Computed values

a-InGaZnO₄ model prepared by cooling at 270 K/ps, hydroxyl's H at interstitial H (charge +1) / HSE06 on r2SCAN geometries (remark: such values missed their lab check, which had only other elements; a learned potential made the glass; some sites include a lasting rearrangement of the glass) / size of the quadrupole coupling C_Q of ²H (mean over the 6 sites where its O is bonded to 1 In, 1 Ga and 1 Zn): 0.236 MHz / avg. absolute ²H QCC (C_Q, 5 sites, attached O bonded to 1 In + 2 Zn): 0.245 MHz